Calculated properties

reaction RuCp2* → Ru(Cp)* + (Cp)* on Ru(10-15) precovered with 11.8 H per nm², 1.69 nm² cell
functional: rev-vdW-DF2
stretched Ru-C bond length in the TS geometry (bond breaking): 2.79 angstrom
ν‡ (magnitude of the imaginary frequency, fixed slab): 73 cm^-1
net QTAIM charge on the adsorbate in the transition state: -0.30 e
zero-point energy correction to the forward activation energy: -0.01 eV

reaction Ru(acac)2(CO)2* → Ru(acac)2(CO)* + CO* on Al-terminated RuAl(100) precovered with 22.3 Ru per nm², 1.61 nm² cell, acac: acetylacetonate
functional: rev-vdW-DF2
remark: the program warned about an electronic state; the search may have missed a lower arrangement of the layer
stretched Ru-C bond length in the TS geometry (bond breaking): 2.53 angstrom
ν‡ (magnitude of the imaginary frequency, fixed slab): 45 cm^-1
net QTAIM charge on the adsorbate in the transition state: -1.24 e
zero-point energy correction to the forward activation energy: -0.09 eV